First-principles data

Formula	Symmetry	Functional	Result	experiment
diamond cubic Si	Fd-3m	AFQMC on cohesion (with the RPA's size correction)	cohesive energy by AFQMC 4.76 eV per atom; share of the cohesive energy that comes from correlation 37 %	cohesive energy = 4.63 eV per atom (diamond structure)
FeAl2O4	Imma	PBEsol+DMFT at 600 K	magnetic ions' share of the states at the poorer edge of that gap 0.00 %	-